DFT results

Compound	Symmetry	System	Method	Result
HgBiSe2S	-	sheet	PW91	theoretical direct band gap 0.876 eV
PtRuNi2Si4	Pm	-	DFT (LDA)	volume 12.8 Å^3/atom